First-principles data

We ran r²SCAN with semicore states on an O atom (bonded to 1 In, 1 Ga and 2 Zn at 1.93 to 2.11 Å) in a-InGaZnO (In:Ga:Zn = 5:1:3) (quenched structure 3, no defects) (remark: such values missed their lab check; a learned potential made the glass) and found that its ¹⁷O QCC (C_Q) is 3.22 MHz.